Simulation summary

compound & space group & system & theory & remark & result \\
\hline
ordered Y$_{2}$Si$_{0.5}$Ge$_{0.5}$Te & P2/m & arsenic substituting for tellurium (site 1 of 2), sublattice concentration 1/8 & DFT (LDA) & - & D(E) averaged from about 0.4 eV below to about 0.4 eV above E$_{F}$ 0.356 states/eV per atom \\
Sn$_{2}$Sc$_{2}$Mg & P4/mbm & neutral magnesium vacancy defect, 30-atom simulation cell & MGGAC & - & D(E) averaged from about 0.4 eV below to about 0.4 eV above E$_{F}$ 0.500 states/eV per atom \\
GaSrNaF$_{6}$ & P312 & - & DFT-PBEsol & - & elastic constant C$_{13}$ 43.69 GPa; elastic constant C$_{33}$ 70.76 GPa; elastic constant C$_{44}$ 36.62 GPa; Hill-averaged Poisson ratio 0.308 \\
Cu$_{2}$LaSb$_{2}$ & Cmme & arsenic substituting for antimony (5-fold site), sublattice concentration 1/12 & DFT-PBEsol & - & D(E) averaged from about 0.4 eV below to about 0.4 eV above E$_{F}$ 0.315 states/eV per atom \\
monoclinic fergusonite NbLuO$_{4}$ & - & phosphorus substituting for oxygen (3-fold site), sublattice concentration 1/16 & DFT (r2SCAN) & - & substitutional energy 7.9 eV \\
alpha-SnO & P4/nmm & Tl substituting for Sn, 1 in 16 & DFT (r2SCAN) & doubtful: it includes the strain energy of another functional's geometry & substitutional energy 0.5 eV \\
GeBi$_{2}$Te$_{4}$ & R$\bar{3}$m & rhenium substituting for bismuth, sublattice concentration 1/8 & PBEsol+SOC & - & total spin magnetic moment of the cell 0.093 Bohr magnetons; largest single-site spin moment (m$_{max}$) 0.004 Bohr magnetons \\
IrGe & Pnma & (100) surface, 8.3 Å film & DFT-PBEsol & - & electron work function 4.9 eV \\
Ta4AlC3 & P63/mmc & Pb substituting for Al, 25% Pb & DFT (r2SCAN) & - & cell parameter a 3.139 angstrom; unit-cell edge length c 24.35 angstrom; mean distance between the dopant and its 12 nearest neighbours 3.120 angstrom; relative change in mean atomic volume 1.657 % \\
SrGe$_{2}$P$_{2}$ & R$\bar{3}$m & ultrathin sheet, 2 layers thick & hybrid DFT (HSE06) & - & E$_{vac}$ − E$_{CBM}$ 3.7 eV \\
Al$_{2}$MgO$_{4}$ spinel & - & copper substituting for magnesium, Cu doping level: 12.5% & DD-r2SCANH & - & total spin magnetic moment of the cell 1 Bohr magnetons \\
CuRuCaSi$_{2}$ & I$\bar{4}$m2 & (100) slab, 9.9-Å-thick slab & HSE03 & - & electron work function 4.0 eV \\
Pb$_{4}$O$_{2}$SBr$_{2}$ & C2/m & (010) slab, 4.1-Å-thick slab & DFT (r2SCAN) & - & E$_{vac}$ − E$_{CBM}$ 2.7 eV \\
Ga2PAs & - & (010) film, about 14 Å thick ({11-20} on the underlying hexagonal axes), with N for the outermost As & hybrid DFT (HSE06) & - & theoretical energy gap 0.8 eV \\
Pt$_{2}$Rh$_{5}$ & I4/mmm & (100) slab, 6.7-Å-thick slab & DFT (r2SCAN) & - & surface energy 2.4 J m⁻² \\
AlCuPt$_{2}$ & P4/mmm & indium substituting for copper, In doping level: 25% & DFT-PBEsol & - & D(E) averaged from about 0.4 eV below to about 0.4 eV above E$_{F}$ 0.241 states/eV per atom \\
ordered NbAs$_{0.25}$P$_{0.75}$ & Cm & germanium substituting for arsenic (site 2 of 2), sublattice concentration 1/4 & DFT (r2SCAN) & - & cell parameter a 15.31 angstrom; unit cell dimension b 3.384 angstrom; unit-cell edge length c 12.00 angstrom; mean distance between the dopant and its 6 nearest neighbours 2.610 angstrom; relative change in mean atomic volume 0.069 % \\
InSr$_{3}$O & P6$_{3}$/mmc & (10$\bar{1}$0) slab, 12.6-Å-thick slab & mBEEF & doubtful: it includes the strain energy of another functional's geometry & surface energy 0.6 J m⁻² \\
SnIn$_{2}$ & C2/m & - & DFT (r2SCAN) & - & volume 27 A^3/atom \\
Al$_{2}$PtSr & R$\bar{3}$m & - & DFT (r2SCAN) & - & volume 23 A^3/atom \\
Ag$_{3}$Te$_{2}$ & P$\bar{4}$2$_{1}$m & - & HSE12 & - & D(E) averaged from about 0.2 eV below to about 0.2 eV above E$_{F}$ 0.647 states/eV per atom \\
AuInBi & R-3m & - & BEEF-vdW & doubtful: it includes the strain energy of another functional's geometry & E$_{form}$ 0.0 eV atom⁻¹ \\
AgAu$_{5}$ & P$\bar{6}$m2 & gallium substituting for gold (site 3 of 3), Ga doping level: 20% & LDA+SOC & - & D(E) averaged from about 0.4 eV below to about 0.4 eV above E$_{F}$ 0.301 states/eV per atom \\
Pt6Cu5As & Immm & neutral Pt vacancy (next to 1 As, 7 Cu and 4 Pt), 36-atom cell & r2SCAN+SOC & - & D(E) averaged from about 0.4 eV below to about 0.4 eV above E$_{F}$ 0.459 states/eV per atom \\